Computed values

1. InAlO3, (100) film, about 10 Å thick (on the ordered crystal's own axes), with Se for the outermost O: HSE06 calculated energy gap 2.04 eV
2. CrBO4 (I-4), (100) surface, 4.6 Å film: PBEsol maximum local spin moment 0.788 μB
3. Zr2PdAu (P4/mmm), neutral Au-on-Pd antisite, 32-atom cell: r2SCAN electronic density of states near the Fermi level (within about 0.4 eV) 0.962 states/eV per atom
4. PtFeLaB₂ (No. 22): SevenNet-l3i5 (machine-learned potential) bulk modulus B 114 GPa
5. ZnPdSr₂ (No. 160), (112̄0) face, film 4.4 angstroms in thickness: PBEsol electron work function 2.70 eV
6. IrCs₂FCl₅ (No. 107), (100) face, film 7.1 angstroms in thickness: HSE03 maximum local spin moment 0.583 μB
7. AuFeLa₃ (No. 12), (010) face, film 3.8 angstroms in thickness: PBEsol electron work function 2.39 eV
8. CsYTe2 (Cmcm): PBEsol average volume per atom 37.8 Å3/atom
9. GaNi₂La (No. 166), (101̄0) face, film 12.0 angstroms in thickness: PBEsol electron work function 3.72 eV
10. Cu₃YP₂ (No. 164), (112̄0) face, film 5.9 angstroms in thickness: r2SCAN electronic density of states near the Fermi level (within about 0.2 eV) 0.219 states/eV per atom
11. Al₂AgPdLa (No. 67), gallium-on-aluminum substitution (5-fold site), 1/12 substitution: r2SCAN electronic density of states near the Fermi level (within about 0.4 eV) 0.619 states/eV per atom
12. Cd₂Mg₂Se₃Te (No. 5), copper-on-cadmium substitution, Cu doping level: 12.5%: HSE06 calculated largest energy gap near the Fermi level 1.356 eV, calculated E_LUMO − E_HOMO 0.801 eV, total spin moment per cell 1 μB, maximum local spin moment 0.390 μB